Computed values

LAK with a full core hole on r²SCAN geometries predicts that an O atom (neighbours Ga at 1.85 Å (which has 4 O), Zn at 1.87 Å (3 O), Ga at 2.13 Å (5 O), In at 2.28 Å (6 O)) in low-density a-InGaZnO$_{4}$ model with ρ = 5.53 g·cm⁻³ (defect-free, quenched sample 3, 1 eV broadening, energy scale calibrated to ZnO's measured peak) (remark: not checked against measurements; a learned potential made the glass) has a σ$_{peak}$ (O K-edge absorption, 1st of 2 peaks) of 1.13 Mb and an O K-edge absorption cross section at the 2nd of 2 peaks of 0.87 Mb.
r²SCAN with a full core hole predicts that an O atom (neighbours In at 2.07 Å (which has 5 O), In at 2.08 Å (6 O), In at 2.09 Å (5 O)) in amorphous In2O3 (defect-free, quenched sample 2, 1 eV broadening, energy scale calibrated to ZnO's measured peak) (remark: not checked against measurements; a learned potential made the glass) has a σ$_{peak}$ (O K-edge absorption, 1st of 2 peaks) of 0.96 Mb and an O K-edge absorption cross section at the 2nd of 2 peaks of 0.86 Mb.
r²SCAN with a full core hole predicts that an O atom (of a hydroxyl; neighbours In at 2.20 Å (which has 5 O), In at 2.27 Å (6 O), In at 2.42 Å (6 O); H at 0.970 Å; 0.97 Å from the defect) at interstitial H (charge +1; as a hydroxyl; nearest metals In at 2.6 Å, In at 2.7 Å, In at 2.7 Å, Zn at 2.8 Å and Ga at 3.2 Å) in amorphous In-Ga-Zn oxide (In:Ga:Zn = 2:1:1) (1 eV broadening, energy scale calibrated to ZnO's measured peak) (remark: not checked against measurements; a learned potential made the glass) has a σ$_{peak}$ (O K-edge absorption, 1st of 2 peaks) of 1.41 Mb and an O K-edge absorption cross section at the 2nd of 2 peaks of 0.87 Mb.
LAK with a full core hole on r²SCAN geometries gives an O atom (neighbours Zn at 1.84 Å (which has 3 O), Zn at 1.92 Å (4 O), Zn at 2.01 Å (4 O), Zn at 2.12 Å (5 O); 2.83 Å from the defect) at an O vacancy (charge +2; the missing O was bonded to 2 In and 1 Zn; nearest metals In at 2.3 Å, Zn at 2.3 Å, In at 2.7 Å, Zn at 2.8 Å and Zn at 2.9 Å) in amorphous In-Zn oxide (In:Zn = 1:3) (1 eV broadening, energy scale calibrated to ZnO's measured peak) (remark: not checked against measurements; a learned potential made the glass) a σ$_{peak}$ (O K-edge absorption, 1st of 4 peaks) of 0.97 Mb, an O K-edge absorption cross section at the 2nd of 4 peaks of 0.84 Mb, an O K-edge XAS peak height (absolute cross section, 3rd of 4 peaks) of 0.76 Mb and an O K-edge XAS peak cross-section (peak 4 of 4) of 0.50 Mb.
LAK with a full core hole on r²SCAN geometries predicts that an O atom (neighbours Ga at 1.92 Å (which has 5 O), In at 2.08 Å (5 O), In at 2.11 Å (5 O)) in amorphous oxide of In and Ga in the atomic ratio 3:1 (defect-free, quenched sample 1, 1 eV broadening, energy scale calibrated to ZnO's measured peak) (remark: not checked against measurements; a learned potential made the glass) has a σ$_{peak}$ (O K-edge absorption, 1st of 4 peaks) of 0.89 Mb, an O K-edge absorption cross section at the 2nd of 4 peaks of 0.68 Mb, an O K-edge XAS peak height (absolute cross section, 3rd of 4 peaks) of 0.87 Mb and an O K-edge XAS peak cross-section (peak 4 of 4) of 0.55 Mb.
LAK with a full core hole on r²SCAN geometries gives an O atom (neighbours Ga at 1.81 Å (which has 4 O), Zn at 1.88 Å (4 O), Zn at 1.91 Å (4 O); 2.96 Å from the defect) at an O vacancy (charge +2; the missing O was bonded to 1 Ga and 3 Zn; nearest metals Zn at 2.0 Å, Zn at 2.5 Å, Zn at 2.7 Å, Ga at 2.8 Å and Ga at 3.1 Å) in amorphous In-Ga-Zn oxide (In:Ga:Zn = 1:3:6) (1 eV broadening, energy scale calibrated to ZnO's measured peak) (remark: not checked against measurements; a learned potential made the glass; includes a lasting rearrangement of the glass) a σ$_{peak}$ (O K-edge absorption, 1st of 3 peaks) of 0.90 Mb, an O K-edge absorption cross section at the 2nd of 3 peaks of 0.76 Mb and an O K-edge XAS peak height (absolute cross section, 3rd of 3 peaks) of 0.51 Mb.
r²SCAN with half a core hole predicts that an O atom (neighbours Zn at 2.04 Å (which has 4 O), In at 2.15 Å (6 O), In at 2.18 Å (6 O), In at 2.41 Å (6 O)) in amorphous oxide of In and Zn in the atomic ratio 1:1 (defect-free, quenched sample 4, 1 eV broadening, energy scale calibrated to ZnO's measured peak) (remark: not checked against measurements; a learned potential made the glass) has a σ$_{peak}$ (O K-edge absorption, 1st of 3 peaks) of 1.19 Mb, an O K-edge absorption cross section at the 2nd of 3 peaks of 1.04 Mb and an O K-edge XAS peak height (absolute cross section, 3rd of 3 peaks) of 0.86 Mb.
LAK with a full core hole on r²SCAN geometries gives an O atom (neighbours Ga at 1.85 Å (which has 4 O), In at 2.15 Å (6 O), In at 2.18 Å (6 O); 3.21 Å from the defect) at an O vacancy (charge 0; the missing O was bonded to 2 In and 1 Ga; nearest metals Ga at 1.6 Å, In at 1.9 Å, In at 2.6 Å, In at 3.5 Å and In at 3.7 Å) in amorphous In-Ga-Zn oxide (In:Ga:Zn = 3:1:1) (1 eV broadening, energy scale calibrated to ZnO's measured peak) (remark: not checked against measurements; a learned potential made the glass; it may ionize in a larger cell) a σ$_{peak}$ (O K-edge absorption, 1st of 3 peaks) of 1.28 Mb, an O K-edge absorption cross section at the 2nd of 3 peaks of 0.64 Mb and an O K-edge XAS peak height (absolute cross section, 3rd of 3 peaks) of 0.61 Mb.